Simulation summary

Task: estimate the rev-vdW-DF2//r2SCAN+rVV10 result for the reaction O-Si(SiCl3)Cl2* + H2O2 → O-Si(SiCl3)Cl(OOH)* + HCl (co-reactant's ligand exchange; following O-H* + Si2Cl6 → O-Si(SiCl3)Cl2* + HCl; the grafted Si is bonded to one O of the surface; SiCl3 = trichlorosilyl) on hydroxylated α-cristobalite SiO2(101) (single silanols, 4.9 OH/nm²) (1.63 nm² cell) (remark: r2SCAN+rVV10 missed its lab check on barriers).
Answer: barrier height ΔE‡ referenced to the adsorbed reactant state 0.80 eV, transition-state energy relative to the separated reactants 0.17 eV, reverse activation barrier Ea,r with respect to the adsorbed products 0.61 eV and maximum rise in energy from any state to a later one on the full reaction and desorption profile 0.80 eV

Q: What does HSE06 ΔSCF on r2SCAN+rVV10 geometries give for a C atom (bonded to H, 2 C and O) of intact adsorbed AlMe2(OiPr) on F-terminated Si(100)-(2×1) (one F per dimer atom) (coverage 0.85 per nm²) (remark: not checked against measurements; at best metastable, as a reacted form is lower; less sure, as electrons probably drifted into a level that the hole pulls down)?
A: The ΔBE(C 1s) vs. C bonded to H, O and 2 C in AlMe2(OiPr)(g) is 1.09 eV.

Q: What does r2SCAN on HSE06 geometries give for Mg on Al's site next to Mg on Al's site in alpha-Al2O3 in R-3c (charge 0, spin 1, about Ci symmetry, nucleus: O with 3 Al at 1.82 to 1.94 Å and 1 Mg at 1.94 Å, 2.86 Å from the atom with the most spin, mean of 2 alike) (remark: in a test radical the isotropic part was over 25% off the all-electron value)?
A: The isotropic ¹⁷O hyperfine constant A_iso is -1.89 MHz and the anisotropic ¹⁷O hyperfine coupling constant b (A∥ = a + 2b) is -3.12 MHz.

Q: What does TASK give for C on O's site with added H near the interface of amorphous HfO2 on amorphous InGaZnO4 (3.7 Å into the amorphous InGaZnO4 from interface 2) (remark: one site in one model; one charge is only metastable; the passivant doesn't stay bonded at the defect; includes a wider rearrangement of the stack; its depth differs with its charge; the same calculation in HSE06 missed its lab check)?
A: The (+5/+4) charge transition level above the VBM of amorphous InGaZnO4 is 4.03 eV.

Task: estimate the r2SCAN on HSE06 geometries result for a Sc–Ta defect pair (Sc_Hf–Ta_Hf) in HfO2 in Pca21 (charge -1, spin 1/2, about C1 symmetry, nucleus: Sc with 7 O at 2.12 to 2.34 Å, part of the defect, 3.67 Å from the atom with the most spin) (remark: the electron may be partly the host's own).
Answer: atomic spin population (Voronoi partitioning) 0.002 electrons

Task: estimate the RPBE//rev-vdW-DF2 result for H2O2 on (111)-oriented iridium with a preadsorbed MeCp density of 1.9 × 10¹⁴ cm⁻² (1.61 nm² cell) (remark: the same calculation in rev-vdW-DF2 missed its lab check on clean surfaces; the clean surface's cell may differ in width).
Answer: change in adsorbate binding energy from the clean surface (positive = weakened, negative = strengthened) 0.09 eV

Task: estimate the r2SCAN ΔSCF result for an In atom (neighbours O at 2.08, 2.10, 2.14, 2.27 and 2.36 Å; nearest metal Zn at 3.00 Å) in amorphous In-Ga-Zn-O (In:Ga:Zn = 1:3:6) (defect-free, quenched sample 6) (remark: not checked against measurements; a learned potential made the glass).
Answer: In 3d XPS binding energy shift vs. the mean over In atoms in the defect-free film 0.41 eV

Q: What does RPBE//r2SCAN+rVV10 give for the etch step *ZnF + HF(g) → *ZnF-F + H (on 1 O), where F is shared with Zn and Zn (HF splitting its H-F bond) on fluorinated wurtzite ZnO(10-10) (11.9 F nm⁻²) (at a site with one Zn that starts bonded to O at 1.88, O at 1.93, O at 1.99 and F at 2.05 Å, 1.34 nm² cell) (remark: not checked against measurements; the surface is metastable, as it has a lower form)?
A: The reactant adsorption energy (negative if bound) is 0.03 eV and the reaction energy from separated reactants to product is -0.11 eV.